compound & symmetry & system & theory & remark & ΔE$_{sub}$ [eV] \\
\hline
Pd$_{2}$AgS$_{3}$ & P-3m1 & sulfur-site chlorine (ClS), on 1 of 18 sublattice sites & DFT-r2SCAN & - & -0.42 \\
Nb$_{3}$In & Pm-3n & indium-site mercury (HgIn), on 1 of 8 sublattice sites & PET-OMat-S (machine-learned potential) & - & 0.54 \\
MnAl6 & Cmcm & Au substituting for Al (site 1 of 3), 1 in 24 & DFT-PBEsol & - & -0.20 \\
CaSnO$_{3}$ & R-3 & calcium-site barium (BaCa), on 1 of 6 sublattice sites & DFT-PBEsol & doubtful: two programs disagree under PBEsol & 0.83 \\
ScSbSe$_{3}$ & - & antimony-site lead (PbSb) in a sheet, on 1 of 4 sublattice sites & DFT (LDA) & doubtful: it includes the strain energy of another functional's geometry & 0.00 \\
chalcopyrite ZnSnP$_{2}$ & I-42d & phosphorus-site bromine (BrP), on 1 of 16 sublattice sites & SG4 & doubtful: it includes the strain energy of another functional's geometry & 1.07 \\
SrBeF$_{4}$ & P2$_{1}$/c & beryllium-site lithium (LiBe), on 1 of 8 sublattice sites & DFT-PBEsol & - & 5.15 \\
YScCu2O2Se2 & P4mm & La substituting for Y, 1 in 4 & r2SCAN+SOC & - & 0.18 \\
S & P32 & Pt substituting for S (site 1 of 2), 1 in 27 & r2SCAN+D3(BJ)+SOC & - & 0.93 \\
Nb$_{2}$AlC MAX phase & - & aluminum-site palladium (PdAl), on 1 of 8 sublattice sites & DFT-PBEsol & doubtful & 0.76 \\
SeS$_{2}$ & P1 & selenium-site tellurium (TeSe) (site 1 of 2), on 1 of 12 sublattice sites & TM & doubtful: it includes the strain energy of another functional's geometry & -0.09 \\
zinc-blende GaN & F-43m & Sb substituting for Ga, 1 in 16 & DFT-r2SCAN & doubtful & 5.03 \\
CaZnGe & P6$_{3}$/mmc & zinc-site nickel (NiZn), on 1 of 8 sublattice sites & PET-OMat-S (machine-learned potential) & - & 0.22 \\
UReB4 & Cmmm & Hf substituting for U, 1 in 4 & PET-OMat-S (machine-learned potential) & - & 0.05 \\
2H-MoTe$_{2}$ & P6$_{3}$/mmc & molybdenum-site lead (PbMo), on 1 of 8 sublattice sites & DFT-HSE06 & doubtful: it includes the strain energy of another functional's geometry & 3.94 \\
NbMo$_{3}$S$_{3}$Se$_{5}$ & Cm & sulfur-site bismuth (BiS) (next to 2 Mo and 1 Nb), on 1 of 6 sublattice sites & HSE06+D3(BJ) & - & 2.17 \\
Ba$_{2}$ScSbO$_{6}$ & Fm-3m & antimony-site bismuth (BiSb), on 1 of 4 sublattice sites & DFT-PBEsol & - & 2.68 \\
Y8CP3S4 & R-3m & Lu substituting for Y (next to 1 C, 2 P and 3 S), 1 in 16 & DFT-r2SCAN & - & 0.23 \\
B20 CoSi & - & cobalt-site vanadium, on 1 of 16 sublattice sites & r2SCAN+rVV10 & - & 1.23 \\
Hf$_{2}$Zr$_{3}$Sb$_{3}$ & P6$_{3}$/mcm & hafnium-site tantalum (TaHf), on 1 of 8 sublattice sites & DFT-r2SCAN & - & 0.84 \\
α′-Ag$_{3}$In & - & indium-site lithium (LiIn), on 1 of 8 sublattice sites & MACE-MPA-0 (machine-learned potential) & - & -0.49 \\
KTlTe2 & I4/mcm & Sb substituting for Te, 1 in 16 & DFT-PBEsol & - & 1.36 \\
SrLaGa$_{2}$ & P-1 & gallium-site cadmium (CdGa) (8-fold site), on 1 of 16 sublattice sites & PET-MAD-S 1.6 (machine-learned potential) & - & 0.72 \\
B-Ta$_{2}$O$_{5}$ & C2/c & tantalum-site indium (InTa), on 1 of 8 sublattice sites & DFT-PBEsol & - & 8.99 \\